| compound | symmetry | case | method | remark | computed largest spacing between adjacent energy levels near the Fermi level [eV] | computed HOMO-LUMO gap [eV] | lab value |
|---|---|---|---|---|---|---|---|
| Hg1 S3 Se2 Zn4 | Cm, monoclinic | neutral Se-on-S antisite defect (SeS) (site 3 of 3), 30-atom supercell | PBE0 | - | 1.991 | 1.991 | - |
| S1 Sb4 Se2 Te3 | - | nanosheet | HSE06@PBE | - | 1.056 | 1.056 | - |
| S5 Se1 Zn6 | Cm, monoclinic | - | HSE06@PBE | - | 2.789 | 2.789 | - |
| lithium bromide | I4/mmm, tetragonal | biaxially strained by +2% in the (001) plane | DFT-PBEsol | - | 4.699 | 4.699 | unstrained LiBr (NaCl structure, Fm-3m): band gap 7.6 eV |
| Al1 B1 N2 | - | O on the N site (ON) (next to 2 B) in a sheet, 1/16 substitution | DFT-PBE | - | 3.104 | 0.000 | - |
| ordered Ge$_{2.5}$Si$_{0.5}$N$_{4}$ | R-3m, rhombohedral | neutral missing Ge atom (VGe) (4-fold site), 28-atom supercell | DFT-r2SCAN | - | 2.476 | 0.000 | - |
| Mg2 O3 Zn1 | P-3m1, trigonal | Sb on the Zn site (SbZn), 1/6 substitution | DFT-PBEsol | - | 1.451 | 0.000 | - |
| Ga5P2AsSb2 | Cm | - | DFT-PBE | - | 0.524 | 0.524 | - |
| ordered Si$_{0.5}$Sn$_{0.5}$ | F-43m, cubic | neutral missing Sn atom (VSn), 32-atom supercell | DFT-r2SCAN | doubtful: the moment doesn't fit the electron count, so bands are partly filled on this k-mesh | 0.332 | 0.000 | - |
| Ge1 Si2 | P1, triclinic | Sb on the Ge site (SbGe) (next to 1 Ge and 3 Si), 1/8 substitution | DFT-PBE | - | 0.413 | 0.000 | - |
| HfGe2TiO8 | Pmm2 | - | r2SCAN+rVV10 | - | 2.572 | 2.572 | - |
| Al6 As4 P1 Sb1 | P3m1, trigonal | neutral P-on-Sb antisite defect (PSb), 48-atom supercell | WC | - | 0.724 | 0.724 | - |